DFT results

[r2SCAN-L] YAlSi [P31m], neutral B interstitial, 27-atom cell, from the pure elements (remark: doubtful: it includes the strain energy of another functional's geometry): formation energy = 0.44 eV
[r²SCAN] BeAgVO4 [I-4], neutral Be interstitial, 35-atom cell, from the pure elements: formation energy = -0.59 eV
[HSE] MnAu4Al2 [I4/mmm, no. 139], neutral Mn interstitial, 28-atom supercell, referenced to the pure elements (remark: doubtful: it includes the strain energy of another functional's geometry): formation energy = -0.64 eV
[r²SCAN] ordered Cd0.8Zn0.2Se0.2Te0.8 [Cm, no. 8], neutral vacant Cd site (site 2 of 4), 30-atom supercell, referenced to the pure elements: formation energy = 3.01 eV
[r2SCAN+D3(BJ)] ordered HfS0.2Se1.8 [P3m1, no. 156], neutral vacant Se site (site 5 of 9), 45-atom supercell, referenced to the pure elements: formation energy = 4.15 eV
[GGA-PBEsol] ordered SnS1.5Te0.5, neutral vacant Te site in a sheet, 36-atom supercell, referenced to the pure elements: formation energy = 0.98 eV
[r²SCAN] NaLa2FeO6 [R-3, no. 148], neutral vacant La site, 30-atom supercell, referenced to the pure elements: formation energy = 13.25 eV
[r2SCAN+D3(BJ)-ATM] ordered Mg0.25Cd0.75Se0.5Te0.5 [P3m1, no. 156], neutral Te interstitial, 48-atom supercell, referenced to the pure elements: formation energy = 1.37 eV
[HSE] Rh2CuAl [P4/mmm], neutral Cu-on-Rh antisite, 32-atom cell, from the pure elements (remark: doubtful: it includes the strain energy of another functional's geometry): formation energy = 0.50 eV
[r²SCAN] Zr2Ti2CrN5 [I4/mmm], neutral N vacancy (next to 1 Cr, 1 Ti and 4 Zr), 50-atom cell, from the pure elements: formation energy = 3.14 eV
[GGA-PBEsol] LaYZnAl [F-43m], neutral La vacancy, 32-atom cell, from the pure elements: formation energy = 2.13 eV
[PET-OMAD-S (machine-learned potential)] Ga3Al3P5Sb [P3m1, no. 156], neutral vacant P site (site 1 of 5), 36-atom supercell, referenced to the pure elements: formation energy = 3.49 eV
[GGA-PBEsol] TaW4Ir5 [P4/mmm, no. 123], neutral vacant W site (site 2 of 2), 40-atom supercell, referenced to the pure elements: formation energy = 3.27 eV
[SevenNet-l3i5 (machine-learned potential)] In6AlP6Sb [R3m, no. 160], neutral vacant In site (site 3 of 6), 42-atom supercell, referenced to the pure elements: formation energy = 0.59 eV
[GGA-PBEsol] MgVRuCo [F-43m], neutral Ru-on-Mg antisite, 32-atom cell, from the pure elements: formation energy = 1.25 eV
[r²SCAN] Ba3ZnO4 [R-3c, no. 167], neutral Zn interstitial, 32-atom supercell, referenced to the pure elements: formation energy = 2.72 eV
[HSE] Mg3RhPt2In3 [P31m, no. 157], neutral In-on-Pt antisite defect, 54-atom supercell, referenced to the pure elements (remark: doubtful: it includes the strain energy of another functional's geometry): formation energy = 1.46 eV
[LDA] Y8GaSb3Te4 [R-3m], neutral Te vacancy (site 2 of 2), 32-atom cell, from the pure elements (remark: doubtful: it includes the strain energy of another functional's geometry): formation energy = 4.41 eV
[LDA] ordered In1.5Al0.5O3 [P-6m2, no. 187], neutral vacant O site (next to 4 In), 30-atom supercell, referenced to the pure elements (remark: doubtful: it includes the strain energy of another functional's geometry): formation energy = 3.82 eV
[HSE] TaCoSi [Pnma, no. 62], neutral vacant Ta site, 24-atom supercell, referenced to the pure elements (remark: doubtful: it includes the strain energy of another functional's geometry): formation energy = 4.26 eV
[GGA-PBEsol] Hf2Zr2Al3 [Cmmm, no. 65], neutral Hf-on-Al antisite defect (site 1 of 2), 28-atom supercell, referenced to the pure elements: formation energy = 2.08 eV
[PET-MAD-S 1.6+D3(BJ) (machine-learned potential)] LaSAt [R-3m, no. 166], neutral La interstitial, 24-atom supercell, referenced to the pure elements: formation energy = -1.52 eV
[HSE] TiW3 [Fm-3m, no. 225], neutral vacant Ti site, 32-atom cell, W-rich growth conditions (remark: doubtful: it includes the strain energy of another functional's geometry): formation energy = 3.85 eV
[SevenNet-l3i5 (machine-learned potential)] Sr2CaAu4Ga3 [P-4m2], neutral Ca interstitial, 30-atom cell, from the pure elements: formation energy = 0.54 eV